Computed values

r²SCAN gives Cd1 F7 Rb1 Zr1 (Cmcm, orthorhombic) (remark: has imaginary modes; without LO-TO splitting) a highest optical phonon frequency at Γ of 588 cm^-1. r2SCAN + spin-orbit coupling predicts that electrons in SrZn2Sb2 (P-3m1) (remark: The undoped crystal's own electrons and holes change the coefficient by 10 μV/K or more up to 10¹⁹ per cm³ at 300 K, up to 10¹⁹ at 600 K and up to 10²⁰ at 900 K, and the second set's often at heavier doping and lower temperature too. Those values hang on the overlap, and on giving electrons and holes the same relaxation time. r2SCAN can close a real gap. HSE06 gives these bands a gap of 0.13 eV) has a thermopower at 900 K for a doping level of 1e+18 cm⁻³ of -45 μV K⁻¹, a thermopower at 900 K for a doping level of 1e+19 cm⁻³ of -52 μV K⁻¹ and a thermopower at 900 K for a doping level of 1e+20 cm⁻³ of -85 μV K⁻¹. r²SCAN gives Y3IrO7 (P21/m) a minimum iridium–oxygen bond distance d_min of 1.91 Å and a minimum yttrium–oxygen bond distance d_min of 2.19 Å. r2SCAN+rVV10 predicts that In1 Se4 Sn2 (I4̄2d, tetragonal) (at 300 K) has a cubic anharmonic force as a percentage of the harmonic force at classical thermal displacements of 24, a Γ_4ph as a percentage of Γ_total for heat-carrying phonons of 8 and a coherence contribution to lattice thermal conductivity in percent of 27.